Compound & Space group & Case & Theory & Result \\
\hline
BaN$_{2}$Ti & I-42d & at a pressure of 20 GPa & PET-MAD-S 1.6 (machine-learned potential) & volume 15 Å3/atom \\
InIrRhZr & I-4m2 & - & PBEsol & density of states within about 0.2 eV of the Fermi energy 0.270 states/eV per atom; ⟨v$_{F}$⟩ 7.153 10⁵ m/s; Hill shear modulus 87.01 GPa; E$_{Hill}$ 228.2 GPa; elastic stiffness coefficient c$_{11}$ 279.3 GPa; elastic stiffness coefficient c$_{12}$ 149.2 GPa \\
Ba2Cd2Au4LiZn & C222 & - & HISS & calculated VBM–CBM gap 0.0 eV \\
Mo3S5Se & R3 & - & HSE06 & calculated direct gap E$_{g}$,dir 1.153 eV \\